1. amorphous InGaZnO₄ surface with OH at an areal density of 6.9 nm⁻², Zn atom (in HOZn; bonded to O, and to 3 O of the surface) of the adsorbed product of the step O-ZnEt* + H2O → O-Zn(OH)* + C2H6 (earlier: ZnEt2 binds at O-H and loses Et as C2H6), coverage 0.86 per nm²: r2SCAN ΔSCF on r2SCAN+rVV10 geometries (remark: not checked against measurements; one small patch, and a learned potential made the glass; the surface is metastable, as it has a lower form; the product may have lower forms) core-level Zn 2p3/2 binding-energy shift (relative to Zn bonded to 2 C in gaseous ZnEt2) -1.59 eV, initial-state part of the Zn 2p3/2 shift (relative to Zn bonded to 2 C in gaseous ZnEt2) -1.00 eV, final-state (screening) part of the Zn 2p3/2 shift (relative to Zn bonded to 2 C in gaseous ZnEt2) -0.59 eV
2. hydroxylated wurtzite ZnO(0001), with 5.6 bridging OH per nm², surface Zn atom (bonded to 3 O, and to O of the adsorbate; 1.4 Å below the adsorbate-free surface's top heavy atom) beside the adsorbed product of the step O-H* + MoO2Cl2 → O-MoO2Cl* + HCl, coverage 0.92 per nm²: HSE06 ΔSCF on r2SCAN+rVV10 geometries (remark: its lab check passed, but had no case like this; the slab has an unscreened polarization field; the slab's own field lowers the top's lines by roughly 0.2 eV against the substrate's; the product may have lower forms) Zn 2p3/2 CLS relative to the substrate component 0.34 eV